1. amorphous SiO2 with 4.1 OH per nm², reaction Ru(PhEt)(Et-chd) → Ru(PhEt)* + Et-chd (Ru(PhEt)(Et-chd) = (1-ethyl-1,4-cyclohexadiene)(ethylbenzene)ruthenium) at a full inhibitor layer of butylphosphonic acid (bound by BuPO3H2 + OH* → PC4H10O3* + H2O; 3.4 per nm²), less one molecule per cell,, 1.45 nm² cell: rev-vdW-DF2//r²SCAN+rVV10 (remark: not checked against measurements; from a constrained structure, not a true saddle; one patch of a glass that a learned potential made; the constraint may raise the top; the slab has a lower form; the true top may be higher) apparent barrier (transition state vs. separated reactants) 2.53 eV, activation energy from the adsorbed state 3.43 eV, increase in TS energy caused by the inhibitor, relative to the uninhibited surface, each at its best site 2.13 eV
2. amorphous TiO₂ surface with an OH density of 4.1 nm⁻², reaction [C4H10O3P]H* + Hf(NMe2)4 → [C4H10O3P]Hf(NMe2)3* + HNMe2 (Hf(NMe2)4 = tetrakis(dimethylamido)hafnium) at a full inhibitor layer of butylphosphonic acid (bound by BuPO3H2 + OH* → PC4H10O3* + H2O; 3.4 per nm²), less one molecule per cell,, supercell area of 1.46 nm²: HSE06-D3(BJ)//r²SCAN+rVV10 (remark: not checked against measurements; one patch of a glass that a learned potential made; the reference layer relaxed to a lower form) reaction energy before product desorption, relative to the separated reactants -2.31 eV, net reaction energy with reactants and products at infinite separation -1.84 eV
3. otherwise clean mixed-dimer GaP(001)-(2×4) surface, reaction CH3* → CH3(g) (desorption of a radical) at a surface Ga atom, an adjacent P free of adsorbates, cell area 2.36 nm²: rev-vdW-DF2//r²SCAN+rVV10 (remark: not checked against measurements) reaction energy for desorption 1.44 eV
4. t-ZrO₂ (space group P42/nmc) co-doped with 6.25% Gd and 3.12% Ce on cation sites plus 1.56% compensating V_O per O site, zero pressure, one Zr₂₉Gd₂CeO₆₃ SQS: r²SCAN+rVV10 (remark: this method missed its lab check) energy relative to the polar orthorhombic Pca2_1 phase -4.8 meV per formula unit